First-principles data

* tetragonal ErNbS4 in I-4m2: GGA-PBEsol enthalpy of formation -0.92 eV per atom
* tetragonal calcium titanium trioxide in I4/mcm: GGA-PBE enthalpy of formation -3.15 eV per atom; vs experiment: CaTiO3 (perovskite, Pnma): formation enthalpy = -3.4379 eV/atom (298 K)
* rhombohedral Pb3CdSe4 in R-3m: LAK (remark: doubtful: it includes the strain energy of another functional's geometry) enthalpy of formation -0.62 eV per atom
* In2Ga2SbAs3 in Pm: GGA-PBEsol enthalpy of formation -0.19 eV per atom
* trigonal WCr7N8 in P3m1: PET-OMat-S (machine-learned potential) enthalpy of formation -0.54 eV per atom
* trigonal Mo2HfCN2 in P3m1: GGA-PBE (remark: doubtful: it includes the strain energy of another functional's geometry) enthalpy of formation -0.49 eV per atom
* cubic LaNiCu12 in Fm-3c: GGA-PBE enthalpy of formation -0.10 eV per atom
* trigonal Ge2SbInTe5 in P3m1: DFT-LDA (remark: doubtful: it includes the strain energy of another functional's geometry) enthalpy of formation -0.08 eV per atom
* tetragonal HfZrO4 (hafnium zirconate) in P-4m2: DFT-LDA enthalpy of formation -3.87 eV per atom
* NaGaO2 in P3m1: DFT-LDA enthalpy of formation -1.81 eV per atom
* trigonal VMoSSe3 in P3m1: DFT-LDA (remark: doubtful: it includes the strain energy of another functional's geometry) enthalpy of formation -0.81 eV per atom
* BaGdSi4 in Immm: GGA-PBEsol enthalpy of formation -0.45 eV per atom
* rhombohedral CuSbTe2 (copper antimony ditelluride) in R3m: SevenNet-l3i5 (machine-learned potential) enthalpy of formation 0.02 eV per atom
* CuAgCl2 in P-4m2: SevenNet-0+D3(BJ) (machine-learned potential) enthalpy of formation -0.46 eV per atom
* monoclinic Pd5Ge2Si3 in C2/m: GGA-PBEsol enthalpy of formation -0.42 eV per atom
* Ru2MoCN2 in P3m1: GGA-PBE (remark: doubtful: it includes the strain energy of another functional's geometry) enthalpy of formation 0.41 eV per atom